First-principles data

r2SCAN predicts that the Zn_Ga defect (site 2 of 2) in ordered Ga0.625Al0.375As in P-4m2 (1 out of 20) has a lattice constant a of 8.015 Å, a lattice constant c of 5.675 Å, a mean distance from the doped site to its 4 nearest neighbours of 2.440 Å and a change in volume per atom of -0.080 %.
r2SCAN predicts that the Cu_Ir defect (next to 6 Ir and 6 Ta) in Ir5Ta4 in I4/mmm (1 out of 15) has a lattice constant a of 8.479 Å, a lattice constant c of 3.933 Å, a mean distance from the doped site to its 12 nearest neighbours of 2.778 Å and a change in volume per atom of -0.371 %.